compound; symmetry; system; method; mean surface energy [J/m²]; filled surface states above valence top [eV]; empty surface states below conduction bottom [eV]; mean tensile surface stress averaged over directions [N/m]
Ca5Al6O14; Cmc21; (100) surface, ending in 2 O over CaAl and, on the other side, ending in CaAl2O4 over 2 O; r²SCAN; 1.64; 1.31; 0.75; -1.0